Formula	Space group	System	Functional	Result
Sb1 Te3 Tl3	R3m	+1.5% shear strain between [1-100] and [0001]	PBE	mean NN distance 3.066 Å; minimum first-shell distance around Sb 2.831 Å; maximum distance from Sb to its first-shell neighbors 2.832 Å
Nb1 Re1 S4	-	two-dimensional structure, +0.8% biaxial strain in its plane	PBE	mean NN distance 2.416 Å; vertical distance between the top and bottom atoms 3.179 Å; minimum first-shell distance around Nb 2.457 Å; maximum distance from Nb to its first-shell neighbors 2.470 Å